r2SCAN run on O vacancy near the SiO2/4H-SiC(11-20) interface, 2.2 Å from interface 2 in a-SiO2, coordinated by 2 Si (remark: one site in one model; one charge is only metastable; not converged with the cell's size; the same calculation in HSE06 missed its lab check) finished: transition level above valence band of 4H-SiC (+2/0) = -0.80 eV